DFT results

| Crystal | Space group | System | Functional | Remark | Substitution energy [eV] |
|---|---|---|---|---|---|
| TiHfCN | R3m | S substituting for C, 1 in 7 | PET-MAD-S 1.6 (machine-learned potential) | - | 0.22 |
| C11b niobium disilicide | I4/mmm | substitutional Re impurity at the Nb site, substituted fraction x = 1/9 | GGA-PBE | doubtful: it includes the strain energy of another functional's geometry | -0.05 |
| spinel tricobalt tetraoxide | - | substitutional Fe impurity at the Co site (4-fold site), substituted fraction x = 1/12 | GGA-PBE | - | -0.30 |
| monoclinic Ti2LaKO6 | Cm | substitutional Hf impurity at the Ti site (site 2 of 2), substituted fraction x = 1/6 | AM05 | doubtful: it includes the strain energy of another functional's geometry | -1.04 |
| antiperovskite CdNi3C | - | substitutional Al impurity at the Cd site, substituted fraction x = 1/8 | GGA-PBEsol | - | -1.53 |
| orthorhombic Al12WNbTa2 | Pmmm | substitutional Zn impurity at the Al site (site 1 of 6), substituted fraction x = 1/24 | r2SCAN+SOC | doubtful: it includes the strain energy of another functional's geometry | -0.10 |
| Ge6SiC | P3m1 | Sn substituting for Ge (site 5 of 6), 1 in 24 | GGA-PBE | - | 0.71 |
| trigonal Zn6S5Se | P3m1 | substitutional P impurity at the S site (site 3 of 5), substituted fraction x = 1/20 | GGA-PBEsol | doubtful | 2.17 |
| cubic Pb3La4 | I-43d | substitutional Ga impurity at the Pb site, substituted fraction x = 1/12 | GGA-PBEsol | - | 0.73 |
| monoclinic PdPt3GeSi3 | Pm | substitutional As impurity at the Si site (next to 1 Pd, 5 Pt and 2 Si), substituted fraction x = 1/12 | GGA-PBEsol | - | 1.02 |
| tetragonal AlB2N3 | I-4m2 | substitutional Cd impurity at the Al site, substituted fraction x = 1/5 | SCAN | doubtful: it includes the strain energy of another functional's geometry | 7.14 |
| orthorhombic AlInSb2 | Pmm2 | substitutional Hf impurity at the In site, substituted fraction x = 1/8 | GGA-PBE | doubtful | -0.27 |
| rhombohedral ZnMgTe2 | R3m | substitutional Ga impurity at the Zn site (site 1 of 2), substituted fraction x = 1/8 | vdW-DF2 | doubtful: it includes the strain energy of another functional's geometry | 0.70 |
| tetragonal Ni2KSe2 | I4/mmm | substitutional Mg impurity at the Ni site, substituted fraction x = 1/10 | GGA-PBEsol | - | -1.24 |
| Pb2Sn2S3Se | R3m | As substituting for S (next to 6 Sn), 1 in 12 | MACE-MPA-0 (machine-learned potential) | - | 0.95 |
| CaB6 | Pm-3m | Hf substituting for Ca, 1 in 8 | SCAN | doubtful: it includes the strain energy of another functional's geometry | 3.30 |
| Ta2NbN3 | Amm2 | O substituting for N (next to 4 Nb and 2 Ta), 1 in 15 | MACE-MPA-0 (machine-learned potential) | - | -0.47 |
| Ga5PAs4 | Cm | Ge substituting for As (site 1 of 2), 1 in 12 | GGA-PBEsol | doubtful | 1.09 |
| monoclinic Si3C2Ge | P21 | substitutional As impurity at the C site (site 1 of 2), substituted fraction x = 1/8 | PET-OMat-S (machine-learned potential) | - | 1.73 |
| triclinic HgZn3Cd8S2Se10 | P1 | substitutional As impurity at the Se site (site 4 of 10), substituted fraction x = 1/10 | MACE-MPA-0 (machine-learned potential) | - | 1.27 |
| monoclinic Al2In2AsSb3 | Pm | substitutional Ge impurity at the As site (site 1 of 2), substituted fraction x = 1/4 | LDA | doubtful: it includes the strain energy of another functional's geometry | 1.10 |
| δ-tungsten mononitride | P-6m2 | substitutional Ta impurity at the W site, substituted fraction x = 1/18 | AM05 | doubtful: it includes the strain energy of another functional's geometry | -2.12 |
| SnGeO4 | Pmn21 | In substituting for Sn, 1 in 4 | GGA-PBEsol | - | 2.28 |
| rhombohedral In3ScO6 | R3 | substitutional Pb impurity at the In site (site 3 of 3), substituted fraction x = 1/12 | LDA | - | 2.33 |